First-principles data

hydrogen-passivated Ge(100)-2×1 surface with one hydrogen atom on each dimer atom, etch step (*Ge)2(*GeH)GeH + CF2(g) → (*Ge)(*GeH)GeH-CF2-*Ge (CF2 inserting into the Ge-Ge back bond), simulation cell of 1.28 nm² / HSE06-D3(BJ)//r2SCAN+rVV10 (remark: not checked against measurements) / reactant adsorption energy (negative if bound): -0.18 eV / product energy minus the sum of the isolated reactant energies: -1.40 eV
2×1-reconstructed clean Si(001) surface at −3.0% biaxial in-plane strain, reaction Si2H6(g) → SiH3* + SiH3* (dissociative adsorption; the two halves go to facing atoms of two dimer rows) at whichever two nearby dimer atoms give the lowest path (bare Si and bare Si), A = 2.22 nm² per surface cell / r2SCAN+rVV10 (remark: not checked against measurements) / adsorption energy before reaction (negative if bound): -0.62 eV / energy change from the separated reactants to the product, at the best site located: -2.51 eV
hydroxylated α-cristobalite SiO2(101) with 4.9 single silanols per nm², reaction O-BCl2* + H → O-BCl* + HCl (ligand's removal by a hydrogen atom; following O-H* + BCl3 → O-BCl2* + HCl; the grafted B is bonded to one O of the surface), A = 1.63 nm² per surface cell / ωB97M-V//r2SCAN+rVV10 (remark: not checked against measurements) / adsorption energy before reaction (negative if bound): 0.02 eV / energy of reaction between isolated reactants and isolated products: 0.79 eV / E(adsorbed products) − E(separated reactants), before desorption: 0.47 eV / desorption energy of the gas-phase product: 0.32 eV
β-Si3N4(0001) with a mixed termination of 6.0 NH and 6.0 F per nm², etch step (*N)2(*NH)SiF + HF(g) → (*N)2SiF2···*NH2 (HF adding across the Si-N back bond (to *NH)), simulation cell of 1.50 nm² / RPBE//r2SCAN+rVV10 (remark: not checked against measurements) / reactant adsorption energy (negative if bound): 0.01 eV / product energy minus the sum of the isolated reactant energies: 0.77 eV